First-principles data

crystal  system  functional  remark  result
clean TiN(100) surface  surface Ti atom (bonded to 5 N, and to C of the adsorbate; 0.1 Å above the adsorbate-free surface's top heavy atom) beside the adsorbed product of the step ZnEt2 → ZnEt* + Et*, areal coverage of 0.86 per square nanometer  RPBE ΔSCF on r2SCAN+rVV10 geometries  its lab check passed, but had no case like this; its calibration, in a metal, may not carry over; the product may have lower forms  core-level Ti 2p3/2 binding energy (from the Fermi level, calibrated to one measured line) 455.02 eV
bare (101) surface of anatase TiO2  surface Ti atom (bonded to 5 O and H; 0.9 Å below the adsorbate-free surface's top heavy atom) beside intact adsorbed trisilylamine, areal coverage of 0.86 per square nanometer  PBEsol ΔSCF on r2SCAN+rVV10 geometries  its lab check passed, but had no case like this; its calibration, in a metal, may not carry over; at best metastable, as a reacted form is lower; less sure, as electrons probably drifted into a level that the hole pulls down; less sure for a transition metal in a compound  core-level Ti 2p3/2 binding energy (from the vacuum level of the adsorbate-free surface, calibrated to one measured line) 462.82 eV
clean Ti(0001) surface  surface Ti atom (bonded to 9 Ti, and to N and C of the adsorbate; 0.3 Å above the adsorbate-free surface's top heavy atom) beside reacted SiMe3(NMe2) (split into C5H14NSi (on Ti) and H (on Ti)), areal coverage of 0.84 per square nanometer  PBEsol ΔSCF on r2SCAN+rVV10 geometries  its lab check passed, but had no case like this; other products may be lower  core-level Ti 2p3/2 binding energy (from the Fermi level, calibrated to one measured line) 453.86 eV; core-level Ti 2p3/2 binding-energy shift (relative to the substrate's own line) 0.13 eV
hydroxylated monoclinic ZrO2(-111), with 4.5 bridging OH per nm²  Ti atom (in C6H18N3Ti; bonded to 3 N, and to 2 O of the surface) of the adsorbed product of the step O-H* + Ti(NMe2)4 → O-Ti(NMe2)3* + HNMe2, coverage 0.75 per nm²  r2SCAN ΔSCF on r2SCAN+rVV10 geometries  its lab check passed, but had no case like this; its calibration, in a metal, may not carry over; the product may have lower forms; less sure for a transition metal in a compound  core-level Ti 2p3/2 binding energy (from the vacuum level of the adsorbate-free surface, calibrated to one measured line) 460.80 eV
bare (0001) face of beta-Si3N4  Ti atom (bonded to 4 O, and to N of the surface) of intact adsorbed Ti(OiPr)4, areal coverage of 0.67 per square nanometer  PBEsol ΔSCF on r2SCAN+rVV10 geometries  its lab check passed, but had no case like this; the surface is metastable, as it has a lower form; its calibration, in a metal, may not carry over; less sure, as electrons probably drifted into a level that the hole pulls down; less sure for a transition metal in a compound  core-level Ti 2p3/2 binding energy (from the vacuum level of the adsorbate-free surface, calibrated to one measured line) 462.76 eV
bare, unpassivated (001) surface of the C54 polymorph of TiSi2  surface Ti atom (bonded to H and 7 Si, and to C and Al of the adsorbate; 0.1 Å above the adsorbate-free surface's top heavy atom) beside reacted AlMeCl2 (inserted into a surface bond), areal coverage of 0.64 per square nanometer  r2SCAN ΔSCF on r2SCAN+rVV10 geometries  its lab check passed, but had no case like this; the thin slab distorts; the surface is metastable, as it has a lower form; its calibration, in a metal, may not carry over; other products may be lower  core-level Ti 2p3/2 binding energy (from the Fermi level, calibrated to one measured line) 453.91 eV